First-principles data

formula & case & method & height of Ge above the clean surface's top atoms [Å] & displacement of Ge from the lattice site [Å] & distance from Ge to the nearest Si [Å] & distance from Ge to the nearest Ni [Å] & Bader charge of Ge [e] & largest displacement of a host atom [Å] \\
\hline
single Ge-for-Ni substitution 5.0 Å under the mixed Ni–Si termination of NiSi(010) & axes b < a < c & rev-vdW-DF2 & -4.90 & 0.10 & 2.46 & 2.61 & -0.13 & 0.27 \\